zinc-blende SiGe, Mn$_\text{Si}$ center, an ordered alloy, charge +1, spin 1, about Td symmetry, nucleus: Mn with 4 Ge at 2.51 Å, part of the defect and with the most spin by r2SCAN on HSE06 geometries (remark: transition-metal guests' couplings missed their lab check; may be spin-contaminated; the orbital term is left out, and may be large) -> isotropic ⁵⁵Mn hyperfine coupling a 42.8 MHz, axial ⁵⁵Mn hyperfine coupling b (A∥ = a + 2b) 0.00 MHz
HfZrO$_{4}$ (Pc, monoclinic), W$_\text{Hf}$–H$_\text{i}$ center, polar orthorhombic phase, Hf and Zr in alternate (001) planes, charge -1, spin 1, about C1 symmetry, nucleus: Zr with 7 O at 2.04 to 2.26 Å, 3.41 Å from the atom with the most spin by DD-PBE0 on HSE06 geometries (remark: hardly checked against measurements for such a metal; the isotropic part is numerically unsure by about 3 MHz; the isotropic part lacks core polarization) -> isotropic ⁹¹Zr hyperfine coupling a -7.07 MHz
2H-MoTe2 (P63/mmc) with Nb on 2% of the Mo sites (2.6×10²⁰ cm⁻³), bulk layered crystal, periodic array of neutral dopants, at the undoped r2SCAN+rVV10 lattice by r2SCAN on r2SCAN+rVV10 geometries (remark: the same calculation in HSE06 missed its lab check) -> change from spin-orbit coupling in the optical effective mass (undoped host with as many holes in rigid bands) -10 %
cubic Y$_{2}$O$_{3}$ (Ia$\bar{3}$, cubic), F$_\text{O}$–Zr$_\text{Y}$ center, charge -1, spin 1/2, on the Y site with 6 O at a mean 2.28 Å, about C1 symmetry, nucleus: Zr with 5 O at 2.07 to 2.44 Å, part of the defect, 3.94 Å from the atom with the most spin by DD-PBE0 on HSE06 geometries -> net spin on the atom (in its Voronoi cell) 0.004 electrons